First-principles data

## GeS2Sc4 (P21/m, No. 11), lead at the germanium position (Pb_Ge), substituted fraction x = 1/4
TM results
N(E) within ~0.4 eV of EF: 0.643 states/eV per atom

## AlAs3In2 (C2, No. 5), (100)-oriented surface, d_slab = 18.9 Å
r²SCAN results
specific surface energy: 0.69 J/m^2

## V7W6 (R-3m), (10-11) surface, 12.6 Å film
r²SCAN results
mean nearest-neighbour (NN) spacing: 2.517 Å
slab thickness between the outermost nuclei: 11.95 Å
separation of the closest pair of atoms: 2.220 Å

## CMo2Ta (P63/mmc, No. 194), (11-20)-oriented surface, d_slab = 7.5 Å
PET-OMat-S (machine-learned potential) results
specific surface energy: 2.63 J/m^2

## Al4CoGe2Y2, film, in (001) orientation,, ca. 10 Å thick, in the ordered crystal's own setting
r²SCAN results
electron work function: 2.64 eV

## CoGeW (P-62m, No. 189), (10-10)-oriented surface, d_slab = 20.7 Å
r²SCAN results
electron work function: 4.42 eV

## ordered Hf0.5Ti0.5O2 (Pnc2, No. 30), scandium at the titanium position (Sc_Ti), substituted fraction x = 1/4
LDA results
remark: doubtful: the moment doesn't fit the electron count, so bands are partly filled on this k-mesh
M_tot per cell: 0.897 μ_B
highest spin magnetic moment among all atomic sites: 0.085 μ_B

## AlPtV6 (Pm-3, No. 200), neutral aluminum-on-platinum antisite defect (Al_Pt), supercell size: 32 atoms
HISS results
N(E) within ~0.4 eV of EF: 0.755 states/eV per atom